With SevenNet-0+D3(BJ) (machine-learned potential), we obtain for W2Se3Te (Cm) a mean atomic volume of 21 Å^3/atom.
Calculations on trigonal TiAs$_2$O$_6$Br$_2$ (P$\bar{3}$, #147) with r²SCAN+D3(BJ) yield a mean atomic volume of 17 Å^3/atom.